Calculated properties

Zr2Hf (30-31) in P6/mmm, no. 191 by DFT-r2SCAN -> surface energy 2.1 J/m²
Ni2ScSi2 (104) in I4/mmm, no. 139, spin polarisation off by DFT-r2SCAN -> surface energy 1.8 J/m²
Cu2ZnGeSeS3 in Cm, (001) surface by r2SCAN+rVV10 -> surface energy 0.6 J/m²
Lu2Fe3Al in R-3m, (11-23) surface by DFT-r2SCAN -> surface energy 1.7 J/m²
CuAuSn in P63/mmc, (10-11) surface, another cut by DFT-r2SCAN (remark: perhaps lowered by a distortion) -> surface energy 0.0 J/m²
CsUF6 in R-3, (10-10) surface by r2SCAN+rVV10 -> surface energy 0.2 J/m²
GaHf3N (130) in Cmcm, no. 63 by DFT-r2SCAN -> surface energy 1.9 J/m²
SnNiMg4 (011) in Immm, no. 71, spin polarisation off by DFT-r2SCAN -> surface energy 0.6 J/m²
AlZn2CuS4 (102) in I-42m, no. 121 by DFT-r2SCAN -> surface energy 0.6 J/m²
TlRbSe3 (120) in P21/c, no. 14 by DFT-r2SCAN -> surface energy 0.1 J/m²
ZnErAsO (103) in P4/nmm, no. 129 by r2SCAN+rVV10 (remark: may be polar) -> surface energy 1.2 J/m²
BaNi2Al5 in Immm, (013) surface, no spin by DFT-r2SCAN -> surface energy 1.3 J/m²